- In₂GaAlAs₄ [Pmm2, orthorhombic]: SCAN calculated band gap 0.6 eV